Calculated properties

With HSE06 on r2SCAN geometries, we obtain for a Zn atom (bonded to 5 O at 1.97 to 2.24 Å) in amorphous InGaZnO4 (defect-free, quenched sample 6) (remark: such values missed their lab check; a learned potential made the glass) a ⁶⁷Zn quadrupolar coupling constant C_Q of 23.1 MHz.

With DFT-HSE06, we obtain for C on O's site next to C on Si's site in α-quartz SiO2 [P3221] (charge -1, spin 1/2, about C1 symmetry, nucleus: Si with 3 O at 1.63 to 1.66 Å and 1 C at 1.85 Å, 1.85 Å from the atom with the most spin) (remark: this charge is never the stable one; the isotropic part lacks core polarization) a smallest-magnitude principal value of the ²⁹Si hyperfine tensor of 39.9 MHz, a ²⁹Si hyperfine parameter A2 (principal values ordered by magnitude) of 48.8 MHz and a largest-magnitude principal value of the ²⁹Si hyperfine tensor of 51.2 MHz.